Simulation summary

1. ordered GaSb0.125As0.875 in F-43m: r2SCAN shifted to the HSE06 gap optical absorption coefficient for vertical transitions at a wavelength of 589 nm 5.2 per μm, ideal solar cell efficiency for a 0.5 μm thick absorber with direct absorption only 26.8 %